First-principles data

| Crystal | Symmetry | Functional | Bulk modulus [GPa] |
|---|---|---|---|
| Al4Se3S | P3m1 | DFT-LDA | 32 |